Calculated properties

## β-Ga2O3 in C2/m, Bi on Ga's site, charge +1, spin 1/2, on the Ga site with 6 O at a mean 2.00 Å, about Cs symmetry, nucleus: Ga with 6 O at 1.91 to 2.12 Å, 3.16 Å from the atom with the most spin, mean of 2 alike
PBEsol on HSE06 geometries results
⁶⁹Ga quadrupolar coupling constant C_Q: 4.52 MHz
site spin magnetisation (Voronoi-cell integration): 0.001 electrons

## amorphous In-Ga-Zn oxide (In:Ga:Zn = 3:1:2), O atom (bonded to 3 In and 1 Zn; 3.13 Å from the defect) at two interstitial H from a split H2 (charge 0; as one H on metal and a hydroxyl; the metals nearest to either H are Zn at 1.6 Å, Zn at 1.9 Å, Ga at 2.3 Å, Zn at 2.5 Å and In at 2.7 Å)
r²SCAN results
remark: such values missed their lab check; a learned potential made the glass; includes a lasting rearrangement of the glass
oxygen-17 quadrupolar coupling C_Q: -2.19 MHz
quadrupole asymmetry parameter η: 0.75

## 6-layer stack of WS2 in AbA BcB CaC AbA CaC BcB stacking, stacking sequence read from the bottom up, capital letters denote anions
r2SCAN+rVV10 results
remark: not checked against measurements
vacuum-aligned VBM at Γ (upper-side vacuum): -5.238 eV
wavefunction weight on layer 1 from the bottom at the valence band edge E_v: 1 %
wavefunction weight on layer 2 from the bottom at the valence band edge E_v: 8 %
wavefunction weight on layer 3 from the bottom at the valence band edge E_v: 27 %
wavefunction weight on layer 4 from the bottom at the valence band edge E_v: 40 %
wavefunction weight on layer 5 from the bottom at the valence band edge E_v: 21 %

## reaction PtF6* → PtF5* + F* on Si-terminated PtSi(011) (axes b < a < c) precovered with 3.8 CH3 per nm², in-plane cell area 1.58 nm²
RPBE//rev-vdW-DF2 results
remark: an adsorbed state may be short-lived; it may split as it lands; no saddle, as the path falls straight to the products; further bonds break past the saddle
activation energy along the proposed path, from the adsorbed reactant: 0.16 eV

## zinc blende cadmium(II) telluride, As substituting for Cd
r2SCAN+rVV10 with HSE06 band edges results
remark: a further charge may be stable
q_max (stable charge states): 1 e
lower limit of the stable charge states: 0.00 e

## hydroxylated m-HfO2(-111) (terminal OH 2.3 nm⁻², bridging OH 2.3 nm⁻²) with 4.6 nm⁻² of OH then replaced by Cl, one impact of a neutral 25 eV Ar atom, incident at 0° to the surface normal, trajectory 0.71 Å from Cl (height 1.5 Å above the top) and 0.86 Å from Hf (depth 0.8 Å below the top), 0 K slab, snapshot at peak projectile force
PBEsol on r2SCAN geometries results
remark: not checked against measurements; one trajectory, not a mean
potential energy referenced to the undisturbed surface and a distant projectile: 9.43 eV

## diamond cubic elemental silicon, complex of Pt on a lattice site and Se on a lattice site, charge +2, atom: Se with 3 Si at 2.44 to 2.46 Å and 1 Pt at 2.52 Å, part of the defect
PBEsol ΔSCF on r2SCAN geometries results
remark: such values missed their lab check, which had only other elements; one k-point can split like atoms by about 0.3 eV; less sure, as charge may have moved towards the hole
Se 3d binding energy minus that of selenium substituting for silicon in charge state 0: 0.86 eV

## tetragonal pentamolybdenum trisilicide in I4/mcm, W5Si3-type crystal, [001] tensile test, cell otherwise free to relax
r²SCAN results
ε_trans along [100] at ε_axial = +1%: -0.2 %
ε_trans along [100] at ε_axial = +2.5%: -0.6 %
ε_trans along [100] at ε_axial = +5%: -1.1 %
ε_trans along [100] at ε_axial = +7.5%: -1.6 %

## an O vacancy holding one H in amorphous In-Ga oxide (In:Ga = 2:1), mean over sites
HSE06 (relaxed in HSE06) + transition-state theory with r2SCAN prefactors results
remark: a learned potential made the glass; not checked against measurements; in r2SCAN it would probably ionise first at some sites
log10 hopping rate [s⁻¹], easiest (lowest-E_a) H hop among metals, charge +1, 100 °C: -9.4
log10 hopping rate [s⁻¹], easiest (lowest-E_a) H hop among metals, charge +1, 250 °C: -2.9
log10 hopping rate [s⁻¹], easiest (lowest-E_a) H hop among metals, charge +1, 400 °C: 0.7

## bare C54-phase TiSi2(001), S atom (bonded to 2 Si and Ti of the surface) of reacted SF4 (split into S (on Si and Ti), 3 × F (on Ti) and F (on Si and Ti)), coverage 0.64 × 10¹⁴ cm⁻²
PBEsol ΔSCF on r2SCAN+rVV10 geometries results
remark: its lab check passed, but had no case like this; the thin slab distorts; the surface is metastable, as it has a lower form; other products may be lower
S 2p3/2 BE (vs. E_F, one-point calibration to experiment): 162.23 eV

## van der Waals heterostructure of monolayer ZrSe2 on polar monolayer Al2Se3 (α-In2Se3 structure), 1×1 ZrSe2 overlayer on the sixfold side of a 1×1 polar layer strained to match it, polarization directed away from the overlayer
optB86b-vdW results
remark: not checked against measurements
vacuum-to-vacuum electrostatic potential step (top minus bottom): -1.815 V

## amorphous InGaZnO_x (In/Ga/Zn molar ratio 5/1/3), In atom (neighbours O at 2.07, 2.12, 2.15 and 2.23 Å; nearest metal Ga at 2.98 Å; 2.04 Å from the defect) with the most spin in its sphere at an O vacancy with one H 2.3 Å away (charge 0; as H on metal; the missing O was bonded to 3 In and 1 Zn; the metals nearest to the vacant site are In at 1.9 Å, In at 2.0 Å, In at 2.7 Å, Zn at 2.7 Å and In at 3.4 Å)
HSE06 on r2SCAN geometries results
remark: not checked against measurements; a learned potential made the glass; the structure isn't a minimum in HSE06; this method's Ga and In couplings were 30 to 70% too small in two measured radicals; the isotropic part lacks core polarization; this form is never the stable one in HSE06
a_iso(¹¹⁵In): 1559 MHz
¹¹⁵In A-tensor principal value (smallest by absolute value): 1490 MHz
middle eigenvalue of the In-115 hyperfine matrix (ordered by magnitude): 1493 MHz
¹¹⁵In HFCC (largest-magnitude principal component): 1694 MHz

## bare Al(111), ordered monolayer of C6H6O (R-OH → RO* + ½ H2, R = phenyl), 3.63 molecules per nm², 1 per cell
optB88-vdW on rev-vdW-DF2 geometries results
remark: this kind of calculation missed its lab check; such changes were mostly too negative; noisy by about 0.05 eV; a thicker slab binds a little more weakly
coating-induced work function change: 0.48 eV

## bare Ge(100), with buckled dimers (p(2×2)), surface Ge atom (bonded to 3 Ge, and to Cl of the adsorbate; 0.5 Å below the adsorbate-free surface's top heavy atom) beside the adsorbed product of the step SiCl3* → SiCl2* + Cl* (earlier: Si2Cl6 dissociates at its bond to SiCl3; SiCl3 = trichlorosilyl), coverage 0.78 per nm²
r2SCAN on r2SCAN+rVV10 geometries results
remark: the product may have lower forms
Ge Bader charge (ground state): 0.45 e
Bader charge of Ge with the core hole (hole charge included): 0.19 e

## Co at the Σ3 symmetric tilt boundary with (112) boundary plane and [1-10] tilt axis in fcc Ir, solute coverage of one atom per 0.72 nm²
r²SCAN results
remark: only its sign was checked against measurements
change in ideal work of separation per segregant atom, Rice-Wang thermodynamic model, segregant at its most favourable site on either fracture surface (negative if embrittling): -0.27 eV
ΔW_sep per unit area with the solute on its preferred fracture surface, at the most stable site: -0.06 J m-2

## an O vacancy in amorphous In-Mg-Zn oxide (In:Mg:Zn = 3:1:2)
HISS results
remark: a learned potential made the glass; not checked against measurements; leaves out sites that trap nothing; some of its traps are shallow in r2SCAN, and may ionise in a larger cell
standard deviation of the (+2/0) charge transition level over sites: 0.32 eV
standard deviation of the (+2/0) charge transition level over sites, after any downhill hop in each charge state: 0.18 eV
standard deviation across sites of the ε(+2/0) level, with the +2 and 0 states at the same site: 0.26 eV

## amorphous In-Ga-Zn oxide (In:Ga:Zn = 2:3:1), In atom (bonded to 6 O; 3.57 Å from the defect) at interstitial H (charge -1; as H on metal; nearest metals Ga at 1.5 Å, Ga at 2.5 Å, Ga at 2.7 Å, In at 2.9 Å and In at 3.2 Å)
HSE06 on r2SCAN geometries results
remark: such values missed their lab check, which had only other elements; a learned potential made the glass; usually not the lowest form at this charge
¹¹⁵In quadrupole coupling C_Q (eQV_zz/h): -143 MHz

## single Co adatom on the Cu(111) surface alloy with 25 at.% Ir in the outermost layer
RPBE results
remark: the same calculation in r2SCAN+rVV10 missed its lab check on metal adatoms; the added element's arrangement is assumed
ΔE_ads from the free atom (negative = exothermic): -2.916 eV

## the reaction cyclo[CCCHCHCHCH]* → CHCHCHCCCH* on Si-terminated hexagonal MoSi2(10-11)
rev-vdW-DF2 results
remark: not checked against measurements
reaction energy for separately adsorbed reactants and products: 0.66 eV

## germanium-doped γ-InSe, R3m, with Ge substituting for 2% of the In atoms (3.4×10²⁰ /cm³), bulk layered crystal, periodic array of neutral dopants, site beside 3 Se and 1 In (in its layer's upper half, along z), at the undoped r2SCAN+rVV10 lattice, site symmetry 3m
r2SCAN+rVV10 results
remark: not checked against measurements; another form is close in energy, and other methods may prefer it
average distance from Ge to its nearest neighbors: 2.618 angstrom
smallest first-neighbour distance around germanium: 2.543 angstrom
longest Ge nearest-neighbor bond length: 2.841 angstrom
displacement of the Ge atom from its ideal lattice site: 0.11 angstrom
spin magnetic moment per dopant atom: 0.93 Bohr magnetons
mean radius R_1 of the replaced atom's first coordination shell in the dopant-free host: 2.680 angstrom

## a free-standing (110) film of 8 cation layers cut from monoclinic (P21/c) Hf0.5Zr0.5O2, Hf and Zr in alternate planes, with 1 HF taken up on each face per 38 Å² cell
r2SCAN+rVV10 results
remark: not checked against measurements
surface energy per unit area (mean of both faces, relative to the crystal and free HF at 0 K): 0.7 J m-2
relative energy ΔE taking the bulk m-phase (P21/c) and isolated HF at 0 K as zero: 217.3 meV per cation
ΔE_bulk of the parent phase relative to the m-phase (P21/c): 0.4 meV per cation
average adsorption energy E_ads per HF molecule, referenced to the clean slab (negative if favourable): -2.566 eV

## gas-phase electron-impact process BF3·THF + e⁻ → BF2·THF + F⁺ + 2 e⁻, thf: tetrahydrofuran
CCSD(T)//ωB97X-D3(BJ) results
remark: not checked against measurements
thermochemical onset at 0 K: 24.81 eV

## NbB2 in P6/mmm, Bi on B's site
RPBE on r2SCAN geometries results
remark: not checked against measurements
dissolution energy of Bi with elemental bulk Bi and B as reference states: 11.91 eV

## wurtzite aluminium nitride, complex of Y substituting for Al and a N interstitial, spin-1 center in the +1 charge state, symmetry close to C1
DD-PBE0 on HSE06 geometries results
remark: such values missed their lab check; not corrected for spin contamination
spin-spin contribution to the zero-field splitting D: 22425 MHz
magnitude of the spin-spin contribution to the fine-structure parameter E: 220 MHz